First-principles data

At the DFT-PBE level, NiCuAl (P3m1, No. 156) (remark: without LO-TO splitting) shows a highest phonon wavenumber at q = 0 (without LO–TO splitting) of 332 cm^-1. At the DFT-PBE level, Ta6C5Si (C2/m, No. 12) (remark: without LO-TO splitting) shows a highest phonon wavenumber at q = 0 (without LO–TO splitting) of 623 cm^-1. At the DFT (LDA) level, GeSi3C3Sn (P3m1, No. 156) (remark: without LO-TO splitting) shows a highest phonon wavenumber at q = 0 (without LO–TO splitting) of 821 cm^-1. At the PET-MAD-S 1.6 (machine-learned potential) level, Hg2AsI (R3m, No. 160) (remark: without LO-TO splitting) shows a highest phonon wavenumber at q = 0 (without LO–TO splitting) of 198 cm^-1. At the PET-OMAD-S (machine-learned potential) level, ZnSnPAs (Cc, No. 9) (remark: without LO-TO splitting) shows a highest phonon wavenumber at q = 0 (without LO–TO splitting) of 329 cm^-1. At the PET-OMAD-S (machine-learned potential) level, Au3AgIn (P3m1, No. 156) (remark: without LO-TO splitting) shows a highest phonon wavenumber at q = 0 (without LO–TO splitting) of 157 cm^-1. According to PET-OMAD-S (machine-learned potential), Ta2NbGe6 (C222) (remark: without LO-TO splitting) has a highest phonon wavenumber at q = 0 (without LO–TO splitting) of 255 cm^-1. At the EAM (force field) level, Ag2CuAl2 (Immm, No. 71) (remark: doubtful: it relaxed to a cell whose proportions differ from the given one's by over 8%; without LO-TO splitting) shows a highest phonon wavenumber at q = 0 (without LO–TO splitting) of 275 cm^-1.